First-principles data

## hydroxylated (-111) surface of monoclinic HfO₂ with 2.3 terminal OH/nm² and 2.3 bridging OH/nm², band of the bend of CH bonded to two C and Ru (mixed with the C-C stretch of CH bonded to two C and Ru; the 3rd highest in wavenumber of 4 such; 3 modes per cell) at the reacting site after the step O-H* + Ru(EtCp)(dmpd) → O-Ru(EtCp)* + Hdmpd (dmpd = 2,4-dimethylpentadienyl), 1.3 nm² cell
rev-vdW-DF2 results
remark: not checked against measurements; the product may have lower forms
IR intensity per cell with the field normal to the surface: 3.5 km/mol

## bare tetragonal SrTiO3(001), TiO2-ended, ordered monolayer of the carboxylic acid C13H26O2 (R-COOH → RCOO* + H*, R = dodecyl, H* on a surface anion), 3.3 molecules per nm², 1 per cell
BEEF-vdW on rev-vdW-DF2 geometries results
remark: not checked against measurements
monolayer formation energy per molecule from the uncoated substrate and the vapor (negative values favorable): -2.67 eV

## AlN(0001), with three F for every four top Al atoms, surface Al atom (bonded to 3 N, and to O of the adsorbate; 1.7 Å below the adsorbate-free surface's top heavy atom) beside intact adsorbed MeOH, coverage 1.00 per nm²
PBEsol ΔSCF on r²SCAN+rVV10 geometries results
remark: its lab check passed, but had no case like this; the slab has an unscreened polarization field; the slab's own field lowers the top's lines by roughly 0.55 eV against the substrate's; a bond of the surface opens
Al 2p3/2 BE shift from the substrate signal: 0.32 eV

## Al(Me-amd)I2 adsorbed on Al/Cu-terminated θ-CuAl2(101), Me-amd: N,N'-dimethylacetamidinate
rev-vdW-DF2 results
carbon–carbon bond length in the adsorbate: 1.50 angstrom
max. Al-I bond length (adsorbate): 2.69 angstrom

## adsorbed Al(CH₃)₂F on Al/Ru-terminated RuAl(110)
detailed balance with unit sticking on RPBE//rev-vdW-DF2 results
remark: the same calculation in rev-vdW-DF2 missed its lab check on binding energies; some starts fell apart, so it may be short-lived
common logarithm of the desorption rate coefficient k_des in s⁻¹ at 200 °C: 10.1
common logarithm of the desorption rate coefficient k_des in s⁻¹ at 300 °C: 11.4
common logarithm of the desorption rate coefficient k_des in s⁻¹ at 400 °C: 12.3

## the reaction Ti(CH3)Cp2* → Ti(CH3)(Cp)* + (Cp)* on Si/Ti-terminated Ti5Si3(0001)
harmonic transition-state theory on rev-vdW-DF2 results
remark: this method missed its lab check on barriers; the program warned about an electronic state; an adsorbate's ring lies on the surface, and has nearly left its metal; an earlier saddle may be higher
lg(k_fwd/s⁻¹) at 200 °C: 4.7
lg(k_fwd/s⁻¹) at 300 °C: 6.1
lg(k_fwd/s⁻¹) at 400 °C: 7.1

## amorphous SiO2 with 4.1 OH per nm², band of the Si-O stretch of OH bonded to Hf and Si (one mode per cell) at the reacting site before the step O-H* + O-Hf(OMe)3* → (O)2Hf(OMe)2* + MeOH (earlier: Hf(OMe)4 monomer binds at O-H and loses OMe as MeOH), 1.5 nm² cell
rev-vdW-DF2 results
remark: one small patch, and a learned potential made the glass
⟨d⟩ of the stretching bonds: 1.670 angstrom

## reactant adduct of the vapor-phase abstraction step Ta(CH₃O)₅ + OH → Ta(CH₃O)₄(HCHO) + H₂O, doublet
PBE0-D3(BJ)//ωB97X-D3(BJ) results
remark: not checked against measurements
enthalpy relative to the separated reactants at 298 K: -100.3 kJ mol⁻¹

## amorphous In-Ga-Zn oxide (In:Ga:Zn = 1:3:2), O atom (neighbours Ga at 1.84 Å (which has 4 O), Ga at 1.90 Å (5 O), In at 2.11 Å (5 O); 2.9 Å from the defect) at an O vacancy (charge +2; the missing O was bonded to 2 Ga and 1 Zn; nearest metals Ga at 1.9 Å, Zn at 2.6 Å, Ga at 2.6 Å, Ga at 3.3 Å and Zn at 3.4 Å), 1 eV broadening, energy scale calibrated to ZnO's measured peak
r²SCAN with half a core hole results
remark: such values missed their lab check; a learned potential made the glass
O K-edge XANES peak energy (peak 5 of 5): 544.4 eV

## rutile titanium dioxide (space group P4₂/mnm, no. 136), Mg_Ti–V_O center, charge 0
r2SCAN meta-GGA results
average net Bader charge of 2 oxygen atoms at a distance of 3.6 Å from the defect centre: -1.19 e
Bader effective charge of an individual Ti atom at a distance of 3.7 Å from the defect center: 2.34 e
Bader effective charge of an individual O atom at a distance of 3.8 Å from the defect center: -1.17 e
Bader effective charge of an individual O atom at a distance of 4.3 Å from the defect center: -1.12 e
Bader effective charge of an individual O atom at a distance of 4.8 Å from the defect center: -1.14 e

## ZnO (zinc oxide), Ag_Zn–Li_Zn center, charge -1, spin 1/2, about Cs symmetry, nucleus: O with 2 Zn at 1.92 Å, 1 Ag at 2.02 Å and 1 Li at 2.09 Å, 2.02 Å from the atom with the most spin
r²SCAN on HSE06 geometries results
remark: in a test radical the isotropic part was over 25% off the all-electron value
isotropic ¹⁷O hyperfine constant A_iso: -34.1 MHz
A_dip(¹⁷O) (A∥ = A_iso + 2A_dip): -37.0 MHz

## the reaction Ru(PhEt)(chd)* → Ru(chd)* + PhEt* on Ru(10-15) precovered with 1.2 PhEt per nm², 1.69 nm² cell, PhEt: ethylbenzene, chd: 1,3-cyclohexadiene
harmonic transition-state theory on optB88-vdW//rev-vdW-DF2 results
remark: the same calculation in rev-vdW-DF2 missed its lab check on clean surfaces' barriers; an adsorbate's ring lies on the surface, and has nearly left its metal; the saddle has no imaginary mode on a rigid slab; may be too fast, as any rise to the separated fragments isn't counted
lg(k_fwd/s⁻¹) at 200 °C: 8.4
lg(k_fwd/s⁻¹) at 300 °C: 9.2
lg(k_fwd/s⁻¹) at 400 °C: 9.8

## P at the Σ13 (320)[001] symmetric tilt grain boundary in fcc Cu, substituting for Cu, 4.34 solute atoms per nm²
r2SCAN meta-GGA results
remark: the solute changed the boundary's structure
minimum P-Cu internuclear distance: 2.24 angstrom
q_Bader(P solute): -0.62 e
GB expansion along the plane normal, referenced to the clean GB: -0.10 angstrom

## C-type scandia, Al_Sc–F_O center, charge +1, C1 symmetry
RPBE at r²SCAN's lattice results
shortest Al–O bond length at the defect: 1.871 angstrom
average distance between the defect F atom and 2 neighboring Sc atoms: 2.220 angstrom

## a-InGaO (In:Ga = 1:2), O atom (bonded to 1 In and 2 Ga at 1.86 to 2.06 Å), defect-free, quenched sample 4
r2SCAN meta-GGA results
remark: such values missed their lab check; a learned potential made the glass
C_Q(¹⁷O): 4.48 MHz
electric-field-gradient (EFG) asymmetry η: 0.30

## CoSi (space group P213), free-standing 0.76 nm thick (111) film, 12 atomic layers, unlike faces with the top one Co-terminated and cut 0.71 Å above the next Si layer, with 3 N atoms/nm² adsorbed in an ordered layer on the top face
PBEsol on rescaled r²SCAN geometries results
remark: functionals differ widely on its moments
highest atom-resolved magnetic moment: 0.41 μ_B
lowest site magnetic moment (largest moment taken as positive): -0.23 μ_B
Σμ_i over all atoms in the 25-atom cell: 0.73 μ_B